Computed values

With HSE06, we obtain for Ga_Si near the Si3N4/Al0.25Ga0.75N polar-face interfaces (5.6 Å into amorphous Si3N4 from interface 1 (metal-polar Al0.25Ga0.75N(0001)/Si3N4), site bonded to 4 N) (remark: one site in one model; includes a wider rearrangement of the stack; involves a charge at which the stack's own anions bond to each other; this method missed its lab check) a +1/0 CTL relative to the Al0.25Ga0.75N VBM of 1.46 eV, an energy from the +1/0 defect transition level up to the Al0.25Ga0.75N CBM of 2.26 eV, an ε(+1/0) − E_VBM, a-Si3N4 of 0.95 eV and an Ec − E(+1/0), amorphous Si3N4 of 3.50 eV.